Simulation summary

1. otherwise clean Si(001)-2×1, with one Sb atom in the nearest like top site that isn't bonded to the site, reaction H* + H* → H2(g) (recombinative desorption) at the two atoms of one dimer (Si-H and Si-H), 2.36 nm² cell: HSE06-D3(BJ)//r2SCAN+rVV10 (remark: r2SCAN+rVV10 missed its lab check on barriers) activation barrier 2.54 eV, reverse barrier (from the adsorbed products) 0.53 eV
2. otherwise hydrogen-covered silicon (001)-(2×1) surface with SB steps in the rebonded configuration, reaction GeCl2(g) → GeCl2* (addition to dangling bonds; the Ge atom bridges the two sites) at the two atoms of the upper terrace's last dimer (bare Si and bare Si), 4.73 nm² cell: rev-vdW-DF2//r2SCAN+rVV10 (remark: r2SCAN+rVV10 missed its lab check on barriers; a lower path may exist) activation barrier (from the adsorbed state) 0.33 eV, transition-state energy (relative to the separated reactants) -0.96 eV, reverse barrier 0.57 eV
3. (2×1) Ge(100) with one fluorine atom chemisorbed on each atom of the surface dimers, etch step (*Ge)2(*GeF)GeF + HF(g) → (*Ge)(*GeF)GeF2 + *GeH (HF breaking the Ge-Ge back bond), 1.28 nm² cell: rev-vdW-DF2//r2SCAN+rVV10 (remark: r2SCAN+rVV10 missed its lab check on barriers) activation barrier (from the adsorbed state) 1.60 eV, transition-state energy (relative to the separated reactants) 1.11 eV, reverse barrier 0.86 eV
4. a-Al₂O₃ with a surface OH coverage of 7.2 per nm², reaction O-H* + Ru(EtCp)2 → O-Ru(EtCp)* + EtCpH (Ru(EtCp)2 = bis(ethylcyclopentadienyl)ruthenium) at a full inhibitor layer of aniline (bound by aniline + OH* → C6H6N* + H2O; 4.5 per nm²), less one molecule per cell,, 1.11 nm² cell: optB88-vdW//r2SCAN+rVV10 (remark: not checked against measurements; a surface atom is drawn up, over an unknown barrier; crowded by its periodic images; from a constrained structure, not a true saddle; one patch of a glass that a learned potential made; the slab has a lower form) activation barrier (from the adsorbed state) 4.43 eV
5. bare CoSi2(111), ending in a Si-Co-Si trilayer, etch step SF6(g) → 3 F (each on 1 Si) + SF3 (near the surface, with no covalent bond to it), where the SF3 is held as a cation (SF6 breaking its S-F bond), 1.10 nm² cell: RPBE//r2SCAN+rVV10 (remark: not checked against measurements) activation barrier (from the adsorbed state) 0.60 eV, transition-state energy (relative to the separated reactants) 0.68 eV, reverse barrier 4.06 eV, overall barrier (largest rise from any state to a later one) 0.68 eV
6. a-SiO₂ with a surface OH coverage of 4.1 per nm², reaction Ru(acac)2(CO)2 → Ru(acac)2(CO)* + CO (Ru(acac)2(CO)2 = bis(acetylacetonato)dicarbonylruthenium) at a full inhibitor layer of acetic acid (bound by AcOH + OH* → C2H3O2* + H2O; 3.4 per nm²), 1.45 nm² cell: HSE06-D3(BJ)//r2SCAN+rVV10 (remark: not checked against measurements; an unconfirmed saddle; crowded by its periodic images; one patch of a glass that a learned potential made; the slab has a lower form) activation barrier (from the adsorbed state) 2.06 eV
7. m-HfO₂(1̄11) (clean), reaction HfCl3* → HfCl2* + Cl* (further dissociation; following HfCl4 → HfCl3* + Cl*; the grafted Hf is bonded to two O of the surface), 1.31 nm² cell: rev-vdW-DF2//r2SCAN+rVV10 (remark: not checked against measurements) activation barrier (from the start of the path) 0.53 eV, reverse barrier 0.08 eV, overall barrier (largest rise from any state to a later one) 0.53 eV
8. otherwise clean Si(001)-(2×1) surface, reaction H* + H* → H2(g) (recombinative desorption) at the two atoms of one dimer (Si-H and Ge-H), 2.36 nm² cell: r2SCAN+rVV10 (remark: this method missed its lab check on barriers; a higher saddle may lie on the way; other bonds change too; the surface rearranged as it relaxed) activation barrier 2.04 eV, reverse barrier (from the adsorbed products) 0.45 eV